HSE12s gives In₂Al₃BN₆ (R3) a calculated band gap of 2.88 eV.
DFT (LDA) predicts that Co₇Sn (Fm-3m) has a density of electronic states g(E) within roughly 0.2 eV on either side of the Fermi level of 1.383 states/eV per atom, a spin polarization around the Fermi energy of -48.33 %, a maximum local spin moment of 1.522 μ_B, a MAE (positive for easy axis) of 0.000 meV per atom, a MCA energy density (+ easy axis, − easy plane) of 0.000 MJ/m³ and an orbital part of the moment on the most strongly magnetic element of 0.074 μ_B.
DFT-HSE06 predicts that Sn₂BiScSe₂S₃ (Cm) ((001)-plane biaxial strain: +2.4%) has an average volume per atom of 28.1 Å³/atom.
MACE-MPA-0 (machine-learned potential) predicts that MnNiPt₆ (I4/mmm) has an average volume per atom of 14.9 Å³/atom.
DFT-r2SCAN gives Ge₃AsO₄F₃ (R3) (under 2 GPa) a hole effective mass m_h* harmonically averaged over directions of 3.764 m_0.
DFT-r2SCAN predicts that SrGa₂PtO₆ (R-3) has an average volume per atom of 13.7 Å³/atom.
DFT-PBEsol gives ZnAsP (C2) an average volume per atom of 19.8 Å³/atom.
DFT-r2SCAN predicts that CaSF (C2/m) has a bulk modulus K of 53 GPa.
rSCAN gives RbKCu₂C₄ (P-4m2) (under 2 GPa) an average electron effective mass of 0.36 m_0.
rev-vdW-DF2 predicts that Zr₄NiGa (P4/mcc) (under 12 GPa) has a density of electronic states g(E) within roughly 0.4 eV on either side of the Fermi level of 1.128 states/eV per atom.
rev-vdW-DF2 gives MnNi5Al (P4/mmm) (remark: not the ground state; doubtful: it includes the strain energy of another functional's geometry) a formation energy per atom of -0.07 eV atom⁻¹.
DFT-r2SCAN predicts that Ga₈N₄P₂SbAs (Cm) has a formation energy per atom of -0.15 eV atom⁻¹.